Task: estimate the DFT (PBEsol) result for tetragonal TiZrCN (space group P4/mmm).
Answer: formation energy from the elements -1.4 eV atom⁻¹

Q: What does rev-vdW-DF2 give for Sn2HfBr8 (space group C2/m)?
A: The formation energy from the elements is -1.3 eV atom⁻¹.

Task: estimate the DFT (r2SCAN) result for hexagonal Cu<sub>6</sub>AlSn (space group P-6m2).
Answer: formation energy from the elements -0.1 eV atom⁻¹

Task: estimate the LAK result for trigonal Ge<sub>2</sub>SnS<sub>3</sub> (space group P-3m1).
Answer: formation energy from the elements -0.2 eV atom⁻¹

Task: estimate the PET-OMat-S (machine-learned potential) result for orthorhombic Sn<sub>2</sub>PbCdS<sub>4</sub> (space group Cmmm).
Answer: formation energy from the elements -0.5 eV atom⁻¹

Task: estimate the OFR2 result for trigonal MoCo<sub>3</sub>Si<sub>5</sub> (space group P3m1) (remark: doubtful: it includes the strain energy of another functional's geometry).
Answer: formation energy from the elements -0.4 eV atom⁻¹

Task: estimate the hybrid DFT (HSE06) result for trigonal Ta<sub>2</sub>W<sub>7</sub> (space group P-3m1) (remark: doubtful: it includes the strain energy of another functional's geometry).
Answer: formation energy from the elements -0.1 eV atom⁻¹

Task: estimate the r²SCAN+rVV10 result for trigonal Sn<sub>5</sub>S<sub>7</sub> (space group P-3m1).
Answer: formation energy from the elements -0.5 eV atom⁻¹

Q: What does hybrid DFT (HSE06) give for MnCo7 (space group P4/mmm) (remark: doubtful: it includes the strain energy of another functional's geometry)?
A: The formation energy from the elements is 0.0 eV atom⁻¹.

Task: estimate the MACE-MPA-0 (machine-learned potential) result for monoclinic ordered In<sub>0.2</sub>Ga<sub>0.8</sub>As (space group Cm).
Answer: formation energy from the elements -0.3 eV atom⁻¹

Task: estimate the DFT (PBEsol) result for rhombohedral Mg<sub>3</sub>Pb<sub>4</sub>S<sub>3</sub>Se<sub>4</sub> (space group R3m).
Answer: formation energy from the elements -0.8 eV atom⁻¹

Task: estimate the PET-OMat-S (machine-learned potential) result for cubic NiRu (space group Pm-3m).
Answer: formation energy from the elements 0.3 eV atom⁻¹